arsenic at the [1-10] tilt Σ3 (111) symmetric coincidence-site-lattice grain boundary in BCC Mo, one impurity atom per 0.69 nm²
functional: GGA-PBEsol
remark: only its sign in r2SCAN was checked against measurements
Rice-Wang change in the work of separation per solute atom (negative if embrittling) (solute at its most stable site on either fracture surface): -1.49 eV